Computed values

Crystal; Space group; Method; Remark; Energy of mixing from Au2P3 and Au2As3 in the C2/m structure [meV/atom]
Au₄AsP₅; Cm; SCAN; doubtful: it includes the strain energy of another functional's geometry; -12.42